First-principles data

- PtAs2 (100) grown on Ba3P4 (110): r2SCAN+rVV10 with HSE06 band edges ΔEc (PtAs2 relative to Ba3P4) 0.0531 eV
- SrV2O6 (100) grown on cubic C (110): r2SCAN+rVV10 with HSE06 band edges ΔEc (SrV2O6 relative to C) -3.12 eV